First-principles data

In5GaTe5Se, sheet / AM05 / energy of mixing from In5GaSe6 and In5GaTe6 as such sheets 11.69 meV/atom
In5GaTe4Se2, 2D slab / DFT (PBEsol) / energy of mixing from In5GaSe6 and In5GaTe6 as such sheets 3.356 meV/atom